DFT results

- slab of Si(110) whose top-layer atoms are each capped with one H, etch step (*Si)(*SiH)2SiH + CF3(g) → (*Si)(*SiH)2Si• + CHF3(g) (CF3• taking H), A_cell = 1.25 nm²: transition-state theory on HSE06-D3(BJ)//r²SCAN+rVV10 with a CCSD(T) cluster correction (remark: this method missed its lab check on barriers; semilocal DFT tends to lower or remove radicals' barriers) log₁₀[r(1 Torr, 25 °C)/s⁻¹] for reaction from the gas phase (r per free site) 1.7, log₁₀[r(1 Torr, 250 °C)/s⁻¹] for reaction from the gas phase (r per free site) 2.0, log₁₀[r(1 Torr, 600 °C)/s⁻¹] for reaction from the gas phase (r per free site) 2.4, log10 k (k in s⁻¹, reaction from the adsorbed state, 25 °C) 10.4